Compound	Space group	Case	Theory	Remark	Result
D022 NbNi<sub>3</sub>	-	[001] axis strained by +2%, remaining dimensions unchanged	r²SCAN	-	average distance from each atom to its closest neighbor 2.550 Å; shortest center-to-vertex distance in the Ni coordination polyhedron 2.550 Å; longest center-to-vertex distance in the Ni coordination polyhedron 2.613 Å
tetragonal ordered MgS<sub>0.5</sub>Se<sub>0.5</sub>	P-4m2, #115	in the unit cell of Pt<sub>2</sub>SSe	r²SCAN	-	average distance from each atom to its closest neighbor 2.360 Å; average Mg-site bond length (4 nearest neighbors) 2.381 Å
tetragonal LaScP<sub>2</sub>	P4/mmm, #123	in the unit cell of LaYP<sub>2</sub>	GGA-PBEsol	-	average distance from each atom to its closest neighbor 2.896 Å; average Sc-site bond length (6 nearest neighbors) 2.901 Å
rhombohedral Ti<sub>3</sub>N<sub>4</sub>	R-3m, #166	in the unit cell of Zr<sub>3</sub>N<sub>4</sub>	r²SCAN	-	average distance from each atom to its closest neighbor 2.127 Å; average Ti-site bond length (first coordination sphere) 2.143 Å
hexagonal Sc<sub>3</sub>LiIn<sub>3</sub>Si<sub>2</sub>	P-62m, #189	in the unit cell of Sc<sub>3</sub>CuIn<sub>3</sub>Si<sub>2</sub>	r²SCAN	-	average distance from each atom to its closest neighbor 2.758 Å; average Li-site bond length (9 nearest neighbors) 2.756 Å
gray Se	-	(11-20) biaxial strain, ε<sub>∥</sub> = +1.6%, ε<sub>⊥</sub> = 0	r2SCAN+D3(BJ)	-	average distance from each atom to its closest neighbor 2.388 Å; shortest center-to-vertex distance in the Se coordination polyhedron 2.387 Å; longest center-to-vertex distance in the Se coordination polyhedron 2.389 Å
orthorhombic B<sub>4</sub>PAsSb<sub>2</sub>	Amm2, #38	(010) biaxial strain, ε<sub>∥</sub> = +1.5%, ε<sub>⊥</sub> = 0	r²SCAN	-	average distance from each atom to its closest neighbor 2.108 Å; shortest center-to-vertex distance in the Sb coordination polyhedron 2.223 Å; longest center-to-vertex distance in the Sb coordination polyhedron 2.270 Å
MgFeO4	Pnc2	on the lattice of MgRuO4	r²SCAN	-	average distance from each atom to its closest neighbor 1.810 Å; average Fe-site bond length (6 nearest neighbors) 1.885 Å
Ir4N	Pm-3m	on the lattice of Co4N	r²SCAN	-	average distance from each atom to its closest neighbor 2.006 Å; average Ir-site bond length (first coordination sphere) 2.364 Å
YCu5Te	P4/mmm	on the lattice of YPd5Te	r²SCAN	-	average distance from each atom to its closest neighbor 2.761 Å; average Cu-site bond length (first coordination sphere) 2.864 Å
hexagonal NaAlO<sub>2</sub>	P6<sub>3</sub>/mmc, #194	in the unit cell of AgAlO<sub>2</sub>	GGA-PBEsol	-	average distance from each atom to its closest neighbor 1.964 Å; average Na-site bond length (2 nearest neighbors) 2.070 Å
tetragonal AlSb	P4<sub>2</sub>/mnm, #136	[110] axis strained by -1.5%, remaining dimensions unchanged	r²SCAN	-	average distance from each atom to its closest neighbor 2.652 Å; shortest center-to-vertex distance in the Al coordination polyhedron 2.649 Å; longest center-to-vertex distance in the Al coordination polyhedron 2.684 Å
monoclinic PoCl	C2/m, #12	(001) biaxial strain, ε<sub>∥</sub> = +2.25%, ε<sub>⊥</sub> = 0	r2SCAN+D3(BJ)	-	average distance from each atom to its closest neighbor 2.747 Å; shortest center-to-vertex distance in the Po coordination polyhedron 2.548 Å; longest center-to-vertex distance in the Po coordination polyhedron 3.746 Å
trigonal WTiSi<sub>3</sub>C<sub>5</sub>	P3m1, #156	-1.6% uniaxial deformation along [11-20]	r²SCAN	doubtful: the cells may differ in a second way, such as a distortion that only some of them made, so their differences needn't come from the stated change	average distance from each atom to its closest neighbor 1.910 Å; shortest center-to-vertex distance in the Ti coordination polyhedron 1.971 Å; longest center-to-vertex distance in the Ti coordination polyhedron 2.121 Å; mean strain normal to the load axis 0.423 %
orthorhombic BN	Fmm2, #42	+4.5% shear, axes [001] and [100]	r2SCAN+rVV10	-	average distance from each atom to its closest neighbor 1.427 Å; shortest center-to-vertex distance in the N coordination polyhedron 1.427 Å; longest center-to-vertex distance in the N coordination polyhedron 1.461 Å
rhombohedral Li<sub>4</sub>SrAs<sub>2</sub>	R-3m, #166	in the unit cell of Li<sub>4</sub>SrP<sub>2</sub>	r²SCAN	-	average distance from each atom to its closest neighbor 2.604 Å; average As-site bond length (7 nearest neighbors) 2.601 Å